Simulation summary

| Crystal | Space group | Method | Volume [Å³ per atom] |
|---|---|---|---|
| cubic Sr2AlAsO6 | Fm-3m, cubic | PBEsol | 11 |